First-principles data

Compound	Case	Functional	Remark	Base-10 logarithm of the per-site forward rate in s⁻¹ at 250 °C, assuming no reverse reaction
amorphous Al2O3 with 7.2 OH per nm²	reaction O-H* + benzaldehyde → O-(benzaldehyde·H)*, 1.11 nm² cell, gas at 10 Pa	transition-state theory on optB88-vdW//r²SCAN+rVV10	r2SCAN+rVV10 missed its lab check on sticking probabilities; a higher saddle may lie on the way; no saddle was found; one patch of a glass that a learned potential made; other bonds change too; the path is probably at a poor site; the slab has a lower form	4.3
amorphous SiO2 surface with an OH density of 4.1 nm⁻²	reaction O-H* + Ru(cymene)(chd) → O-Ru(cymene)(chd·H)* (Ru(cymene)(chd) = (1,3-cyclohexadiene)(p-cymene)ruthenium) at a full inhibitor layer of acetic acid (bound by AcOH + OH* → C2H3O2* + H2O; 3.4 per nm²), 10 Pa gas pressure, 1.45 nm² cell	transition-state theory on rev-vdW-DF2//r²SCAN+rVV10	not checked against measurements; no saddle was found; one patch of a glass that a learned potential made; the products lie above the transition state; the slab has a lower form; with estimated vibrations	-16.5
amorphous WO3 with 4.1 OH per nm² (a model of tungsten's native oxide)	reaction pyridine → C5H5N(H)* (in which the surface's O-H bond parts, with what it took from the surface in brackets), 1.46 nm² cell, gas at 10 Pa	transition-state theory on r²SCAN+rVV10	this method missed its lab check on sticking probabilities; no saddle was found; one patch of a glass that a learned potential made	4.4
H-terminated Si(100)-(2×1), one H per surface dimer atom	reaction Si-H* + Mo(PhEt)2 → Si-Mo(PhEt)(PhEt·H)* (Mo(PhEt)2 = bis(ethylbenzene)molybdenum), 10 Pa gas pressure, 1.18 nm² cell	transition-state theory on rev-vdW-DF2//r²SCAN+rVV10	this method missed its lab check on sticking probabilities; a lower path may exist; a structure isn't fully relaxed; an electron probably moves on adsorption; crowded by its periodic images; the saddle may be that of another motion	-8.6